DFT results

[r2SCAN+rVV10] CaTl5PbH (P4/nmm, No. 129): spin polarisation of the current, negative for the minority spin = 0.0 %, root-mean-square Fermi velocity = 7.59 10⁵ m/s, lowest plasma frequency of any direction = 1.40 eV, resistivity times mean free path = 19.4 10⁻¹⁶ Ω m², resistivity times mean free path, along the best axis = 13.7 10⁻¹⁶ Ω m², resistivity times mean free path, along the worst axis = 114.8 10⁻¹⁶ Ω m²
[DFT (PBEsol)] Ca2YAg3Pb3 (P-6m2): spin polarisation of the current, negative for the minority spin = 0.0 %
[DFT (r2SCAN)] BaPtP (P-6m2, No. 187): spin polarisation of the current, negative for the minority spin = 0.0 %, lowest plasma frequency of any direction = 1.13 eV, highest plasma frequency of any direction = 5.65 eV, resistivity times mean free path = 17.2 10⁻¹⁶ Ω m², resistivity times mean free path, along the best axis = 12.1 10⁻¹⁶ Ω m², resistivity times mean free path, along the worst axis = 124.0 10⁻¹⁶ Ω m²
[r2SCAN+rVV10] Lu7Ru2Te2 (Imm2, No. 44): spin polarisation of the current, negative for the minority spin = -6 %, root-mean-square Fermi velocity = 2.29 10⁵ m/s, lowest plasma frequency of any direction = 1.27 eV, resistivity times mean free path = 45.6 10⁻¹⁶ Ω m², resistivity times mean free path, along the best axis = 39.4 10⁻¹⁶ Ω m², resistivity times mean free path, along the worst axis = 66.7 10⁻¹⁶ Ω m²